First-principles data

| Crystal | Case | Functional | d(Ni–F) [Å] | d(Ni–OH2) [Å] |
|---|---|---|---|---|
| [NiF2(H2O)4](aq) | six-coordinate octahedral, total spin 1 | B3LYP-D4/C-PCM with no outer waters | 1.972 | 2.135 |